DFT results

the aqueous [Mn(NH<sub>3</sub>)(OH)(H<sub>2</sub>O)<sub>4</sub>]⁺ ion (octahedral, sextet) was studied in B3LYP-D4/C-PCM with 12 explicit outer waters, where its average Mn–N distance for coordinated ammonia equals 2.252 Å, its ⟨r(Mn–O<sub>OH</sub>)⟩ equals 2.115 Å, its average Mn–O distance to the coordinated water molecules equals 2.284 Å, its n<sub>HB</sub> donated to outer-shell waters equals 8 and its number of H-bonds accepted from outer-shell waters equals 5.